DFT results

According to PBEsol+SOC, Fe substituting for Co in HCoOCl (P63mc) (25% Fe) has a net spin moment of the cell of 13 μB, a largest spin moment on one atom of 3.592 μB and a largest orbital moment on one atom, in size of 0.152 μB.
At the DFT (PBEsol) level, a Mn substitutional on Co (site 2 of 2) in Co2NiCuAl4 (No. 99) (1-in-8 replacement) (remark: doubtful) shows a net spin moment of the cell of 0.000 μB and a largest spin moment on one atom of 0.000 μB.
According to r2SCAN meta-GGA, a Ni substitutional on Cu (site 1 of 3) in AgCu3In4Te8 (No. 1) (1-in-6 replacement) has a net spin moment of the cell of 1 μB and a largest spin moment on one atom of 0.849 μB.
At the DFT (PBEsol) level, a F substitutional on O (site 4 of 4) in BaRuO4 (No. 14) (1-in-16 replacement) shows a net spin moment of the cell of 7 μB and a largest spin moment on one atom of 0.855 μB.
According to r2SCAN meta-GGA, a N substitutional on O (5-fold site) in orthorhombic barium metaplumbate (1-in-18 replacement) has a net spin moment of the cell of 1 μB and a largest spin moment on one atom of 0.863 μB.
According to PBE0, a Rh substitutional on Ge in ilmenite-type zinc metagermanate (1-in-8 replacement) has a net spin moment of the cell of 1 μB.
According to r2SCAN meta-GGA, a neutral In monovacancy in InAlAsSb (No. 31) (32-atom supercell) (remark: doubtful) has a net spin moment of the cell of 0.380 μB and a largest spin moment on one atom of 0.260 μB.
According to vdW-DF-cx, a Cr substitutional on Mn in defect chalcopyrite manganese gallium selenide (1-in-5 replacement) has a net spin moment of the cell of 24 μB and a largest spin moment on one atom of 4.410 μB.
At the DFT (PBEsol) level, an Ir substitutional on Sn in Ruddlesden-Popper barium orthostannate (No. 139) (1-in-5 replacement) shows a net spin moment of the cell of 1 μB and a largest spin moment on one atom of 0.485 μB.
At the SOGGA level, a neutral C monovacancy in CdNiC2O6 (No. 148) (40-atom supercell) shows a net spin moment of the cell of 8.014 μB and a largest spin moment on one atom of 1.592 μB.
According to DD-PBE0, a Na substitutional on Mg in Mg2Cd3Se2Te3 (No. 119) (1-in-6 replacement) (remark: doubtful) has a net spin moment of the cell of 0.250 μB and a largest spin moment on one atom of 0.085 μB.
At the PBEsol+SOC level, a Cd substitutional on Cu in elpasolite Rb2NaCuF6 (1-in-4 replacement) (remark: doubtful: the moment doesn't fit the electron count, so bands are partly filled on this k-mesh) shows a net spin moment of the cell of 5.824 μB, a largest spin moment on one atom of 1.000 μB and a largest orbital moment on one atom, in size of 0.092 μB.